trigonal AlMnLiF6 in P-31c, trigonal; r2SCAN+rVV10; formation energy -3.46 eV/atom
gamma-lithium nitridoborate; r²SCAN; ρ 1.79 g/cm^3; energy above the convex hull of competing phases -200 meV per atom; E_coh per atom 4.37 eV/atom; vs experimental value: Li3BN2 (α, tetragonal, P42212): density 1.75 g/cm³ (experimental density)
Th2PtP2 in P63/mmc; the RPA on the volume (on r2SCAN's orbitals); equilibrium volume V_0 within the random phase approximation (RPA) 21.84 Å³/atom
orthorhombic CrBaF5 in P2_12_12_1, orthorhombic; r2SCAN+U; ρ 4.83 g/cm^3; energy above the convex hull of competing phases -77 meV per atom